Calculated properties

Ni(CH3N(CH3)CH2C(CH3)O)(dmap) adsorbed on Al/Ni-terminated NiAl(110) (dmap: 1-dimethylamino-2-propoxide) was studied in r2SCAN+rVV10//rev-vdW-DF2 (remark: the same calculation in rev-vdW-DF2 missed its lab check), where its ΔE_f (vs. Ni(s), CH4(g), H2O(g), NH3(g), H2(g)) equals 8.36 eV.
Within optB88-vdW//rev-vdW-DF2, adsorbed CH3CH(CH3)NH on Ni/Si-terminated NiSi(111) (remark: the same calculation in rev-vdW-DF2 missed its lab check) is found to have an E_f [CH4(g)/NH3(g)/H2(g) reference] of 0.70 eV.
Within rev-vdW-DF2, Ir(CH2CHCH2)2(CH2CHCH) adsorbed on Ir(111) (remark: this method missed its lab check) is found to have a formation energy relative to Ir(s), CH4(g) and H2(g) of 7.14 eV.
Mo(321) with adsorbed CHCHCHCHC was studied in RPBE//rev-vdW-DF2 (remark: the same calculation in rev-vdW-DF2 missed its lab check), where its ΔE_form (ref. CH4(g) and H2(g)) equals 5.14 eV.